Calculated properties

At the r²SCAN level, SrBaC4 (P-1) shows a mean electronic relative permittivity of 3.373 and a long-wavelength refractive index (mean over directions) of 1.836.
At the GGA-PBEsol level, HgCd4S4Te (Imm2) shows a formation energy of -0.5 eV/atom.
According to GGA-PBEsol, ZnCaSrTe3 (Cmcm) has a static dielectric constant of 15.
According to GGA-PBEsol, MoRb3O3F3 (R3) has an elastic constant C33 of 35.47 GPa, an elastic constant C44 of 15.91 GPa, a Poisson's ratio (Hill average) of 0.325, a longitudinal speed of sound in a polycrystal of 3.476 km/s, a transverse speed of sound in a polycrystal of 1.768 km/s and an elastic Debye temperature of 221.9 K.
According to GGA-PBEsol, Cu3Ta (P4/mmm) has a volume of 13 Å³/atom.
At the GGA-PBEsol level, La3O4I (P4/mmm) shows a volume of 20 Å³/atom.
According to rev-vdW-DF2, ScLi2Sb (P4/mmm) has a density of states within about 0.2 eV of the Fermi level of 0.339 states/eV per atom and a mean Fermi velocity of 3.886 10⁵ m/s.
At the DFT-LDA level, Ba2P (I41/amd) (lattice fixed to that of Sr2P) shows a density of states within about 0.2 eV of the Fermi level of 0.671 states/eV per atom.